r2SCAN, with faces that a learned potential relaxed and DFT didn't run on Li2NiF4 (lithium tetrafluoronickelate(II)) (Cmmm, no. 65) finished: energy of formation of a 5 nm nanocrystal based on surface slabs optimised with an ML potential instead of DFT = -2.692 eV/atom
r2SCAN, with faces that a learned potential relaxed and DFT didn't run on CuNbF6 (P312) finished: energy of formation of a 5 nm nanocrystal based on surface slabs optimised with an ML potential instead of DFT = -2.800 eV/atom
r2SCAN, with faces that a learned potential relaxed and DFT didn't run on LaTi3SnBi3 (Fmmm) finished: energy of formation of a 5 nm nanocrystal based on surface slabs optimised with an ML potential instead of DFT = -0.328 eV/atom
r2SCAN, with faces that a learned potential relaxed and DFT didn't run on MgF2 (magnesium fluoride) (Pnma, no. 62) finished: energy of formation of a 5 nm nanocrystal based on surface slabs optimised with an ML potential instead of DFT = -3.711 eV/atom
r2SCAN+rVV10, with faces that a learned potential relaxed and DFT didn't run on ILa3Ni4 (P-6m2, no. 187) finished: energy of formation of a 5 nm nanocrystal based on surface slabs optimised with an ML potential instead of DFT = -0.394 eV/atom
r2SCAN, with faces that a learned potential relaxed and DFT didn't run on BiS3Tm (R-3, no. 148) finished: energy of formation of a 5 nm nanocrystal based on surface slabs optimised with an ML potential instead of DFT = -1.268 eV/atom
r2SCAN+rVV10, with faces that a learned potential relaxed and DFT didn't run on CaCd2Sb2 (P-3m1), face: (0 0 1) finished: energy of formation of a 5 nm nanocrystal based on surface slabs optimised with an ML potential instead of DFT = -0.456 eV/atom
r2SCAN, with faces that a learned potential relaxed and DFT didn't run on AuNdO2 (P6_3/mmc, no. 194) finished: energy of formation of a 5 nm nanocrystal based on surface slabs optimised with an ML potential instead of DFT = -2.145 eV/atom
r2SCAN, with faces that a learned potential relaxed and DFT didn't run on AlNNd2O3 (I4mm, no. 107) finished: energy of formation of a 5 nm nanocrystal based on surface slabs optimised with an ML potential instead of DFT = -2.875 eV/atom
r2SCAN, with faces that a learned potential relaxed and DFT didn't run on LiCuTiF6 (P312) finished: energy of formation of a 5 nm nanocrystal based on surface slabs optimised with an ML potential instead of DFT = -2.995 eV/atom
r2SCAN, with faces that a learned potential relaxed and DFT didn't run on GdPPt (P-6m2, no. 187), face: (0 0 1) finished: energy of formation of a 5 nm nanocrystal based on surface slabs optimised with an ML potential instead of DFT = -1.243 eV/atom
r2SCAN, with faces that a learned potential relaxed and DFT didn't run on Li2NiO2 (P-3m1, no. 164), face: (0 0 1) finished: energy of formation of a 5 nm nanocrystal based on surface slabs optimised with an ML potential instead of DFT = -1.591 eV/atom
r2SCAN, with faces that a learned potential relaxed and DFT didn't run on CaCs2F4 (I4/mmm, no. 139) finished: energy of formation of a 5 nm nanocrystal based on surface slabs optimised with an ML potential instead of DFT = -3.431 eV/atom
r2SCAN, with faces that a learned potential relaxed and DFT didn't run on Hg2N4Zr5 (P-3m1, no. 164) finished: energy of formation of a 5 nm nanocrystal based on surface slabs optimised with an ML potential instead of DFT = -1.259 eV/atom
PBEsol, with faces that a learned potential relaxed and DFT didn't run on IIr2Sr2 (P-6m2, no. 187), face: (0 0 1) finished: energy of formation of a 5 nm nanocrystal based on surface slabs optimised with an ML potential instead of DFT = -0.560 eV/atom
r2SCAN, with faces that a learned potential relaxed and DFT didn't run on INi2Y2 (P6_3/mmc, no. 194) finished: energy of formation of a 5 nm nanocrystal based on surface slabs optimised with an ML potential instead of DFT = -0.554 eV/atom
r2SCAN, with faces that a learned potential relaxed and DFT didn't run on Ca2NdNi4 (R-3m), face: (0 0 1) finished: energy of formation of a 5 nm nanocrystal based on surface slabs optimised with an ML potential instead of DFT = -0.025 eV/atom
r2SCAN, with faces that a learned potential relaxed and DFT didn't run on BaCu2O2 (I4_1/amd, no. 141), face: (0 0 1) finished: energy of formation of a 5 nm nanocrystal based on surface slabs optimised with an ML potential instead of DFT = -1.381 eV/atom
r2SCAN, with faces that a learned potential relaxed and DFT didn't run on beta-K2SO4-type barium orthosilicate finished: energy of formation of a 5 nm nanocrystal based on surface slabs optimised with an ML potential instead of DFT = -3.148 eV/atom
r2SCAN, with faces that a learned potential relaxed and DFT didn't run on Eu2NH2 (P-3m1), face: (0 0 1) finished: energy of formation of a 5 nm nanocrystal based on surface slabs optimised with an ML potential instead of DFT = -0.771 eV/atom
r2SCAN, with faces that a learned potential relaxed and DFT didn't run on Ca2ErH3 (P3m1, no. 156), face: (0 0 1) finished: energy of formation of a 5 nm nanocrystal based on surface slabs optimised with an ML potential instead of DFT = -0.397 eV/atom